Calculations on Sc3NbH8 (space group Pm-3m) with r²SCAN yield a net magnetic moment μ of 0.0 Bohr magnetons per atom. Calculations on Fe2Sc3Al3O12 (space group No. 230) with r2SCAN+U yield a net magnetic moment μ of 0.0 Bohr magnetons per atom. With r²SCAN, we obtain for CoAuCl3 (space group No. 167) a net magnetic moment μ of 0.0 Bohr magnetons per atom. With PBE, we obtain for Ce2Co3Be (space group No. 166) a net magnetic moment μ of 0.0 Bohr magnetons per atom. With r²SCAN, we obtain for ScMgGa (space group No. 194) a net magnetic moment μ of 0.0 Bohr magnetons per atom. Calculations on MgCoB2O5 (space group No. 2) with r2SCAN+U yield a net magnetic moment μ of 0.0 Bohr magnetons per atom. Calculations on Cs2Ni3S4 (space group No. 194) with r2SCAN+rVV10 yield a net magnetic moment μ of 0.0 Bohr magnetons per atom. Calculations on BaCu4As2 (space group No. 166) with r²SCAN yield a net magnetic moment μ of 0.0 Bohr magnetons per atom. Calculations on CrTiSbO6 (space group No. 102) with r2SCAN+U yield a net magnetic moment μ of 0.0 Bohr magnetons per atom. Calculations on Ba2CaC6O6N6 (space group No. 148) with r²SCAN yield a net magnetic moment μ of 0.0 Bohr magnetons per atom. Calculations on Te2Cl (space group Fmmm) with r2SCAN+D4 yield a net magnetic moment μ of 0.0 Bohr magnetons per atom. Calculations on rhombohedral Al4C3 (space group No. 166) with HSE06 yield a net magnetic moment μ of 0.0 Bohr magnetons per atom. Calculations on BaZnSi (space group P63/mmc) with HSE06 yield a net magnetic moment μ of 0.0 Bohr magnetons per atom. Calculations on Li3AlTeO6 (space group No. 5) with r²SCAN yield a net magnetic moment μ of 0.0 Bohr magnetons per atom. Calculations on Rb2KFeF5 (space group No. 46) with r2SCAN+U yield a net magnetic moment μ of 0.0 Bohr magnetons per atom. Calculations on RuInGa2 (space group No. 136) with r²SCAN yield a net magnetic moment μ of 0.0 Bohr magnetons per atom. Calculations on PaPt3 (space group No. 221) with PBE yield a net magnetic moment μ of 0.2 Bohr magnetons per atom. With PBE, we obtain for Mn2NiCuSb2 (space group No. 115) a net magnetic moment μ of 1.4 Bohr magnetons per atom. Calculations on ordered Cs0.2Li0.8F (space group No. 141) with r2SCAN+rVV10 yield a net magnetic moment μ of 0.0 Bohr magnetons per atom. Calculations on Mn2Ni3Sb2 (space group No. 224) with r²SCAN yield a net magnetic moment μ of 1.2 Bohr magnetons per atom. Calculations on Ac2Cu2O5 (space group No. 47) with r²SCAN yield a net magnetic moment μ of 0.0 Bohr magnetons per atom. Calculations on Zn(OH)2·3H2O (space group No. 1) with r²SCAN yield a net magnetic moment μ of 0.0 Bohr magnetons per atom. With r²SCAN, we obtain for UMo2Ir9 (space group R-3m) a net magnetic moment μ of 0.0 Bohr magnetons per atom. With HSE06, we obtain for K3Au3Sb2 (space group No. 166) a net magnetic moment μ of 0.0 Bohr magnetons per atom.